{"compound": "3C-silicon carbide", "space_group": "F-43m, cubic", "system": "sulfur in an interstitial position, ground-state configuration along the migration path", "method": "r²SCAN", "remark": "depends on the cell's size; not checked against measurements", "lowest principal value of the force dipole tensor at defect charge q = 0 (positive when it dilates the crystal) [eV]": 9.1, "middle principal value of the elastic dipole tensor Pij at q = 0 (positive = expands the crystal) [eV]": 17.0, "maximum eigenvalue of the elastic dipole tensor Pij for q = 0 (positive = expansive) [eV]": 52.2}